First-principles data

With r²SCAN+U, we obtain for MnNa₆Ni₃O₁₂Sb₂ in P2 a bulk modulus of 114 GPa.
Calculations on Ca3TlN in Pm-3m with PBEsol yield a bulk modulus of 53 GPa.
Calculations on CaPb₃Te₄ in Cmmm with r²SCAN+rVV10 yield a bulk modulus of 44 GPa.
Calculations on CoRu₃Y₂ in R3̄m with r²SCAN yield a bulk modulus of 155 GPa.
With r²SCAN+rVV10, we obtain for Cd₈IrTe₁₂Zn₃ in P1 a bulk modulus of 47 GPa.
Calculations on β-nickel diarsenate with r²SCAN+U yield a bulk modulus of 134 GPa.
Calculations on LiSb3O8 in C2/c with r²SCAN yield a bulk modulus of 138 GPa.
Calculations on GeSbSe in C2/m with r²SCAN+rVV10 yield a bulk modulus of 25 GPa.
With r²SCAN, we obtain for Ac₃Rh₂ in R3̄ a bulk modulus of 51 GPa.
Calculations on TaMo5 in Cmmm with r²SCAN yield a bulk modulus of 263 GPa.
With r²SCAN+rVV10, we obtain for CaCdSe₂ in P4̄m2 a bulk modulus of 44 GPa.
Calculations on InLa₂Ni₂ in Pbam with r²SCAN yield a bulk modulus of 65 GPa.
Calculations on YCuO3 in Pnma with r²SCAN yield a bulk modulus of 140 GPa.
Calculations on AgGe12Si16As3 in P1 with r²SCAN yield a bulk modulus of 81 GPa.
With r²SCAN, we obtain for CuAlOS in P21/c a bulk modulus of 58 GPa.
Calculations on GaPtZr in P6̄2c with r²SCAN yield a bulk modulus of 170 GPa.